First-principles data

Crystal; Case; Functional; Remark; Electric quadrupole coupling constant C_Q of the O-17 nucleus [MHz]
low-density amorphous structure of InGaZnO4 at 5.24 grams per cubic centimetre; O atom (bonded to 2 Ga and 1 Zn at 1.83 to 1.97 Å), defect-free, quenched sample 5; LAK on r²SCAN geometries; "such values missed their lab check; a learned potential made the glass"; 4.47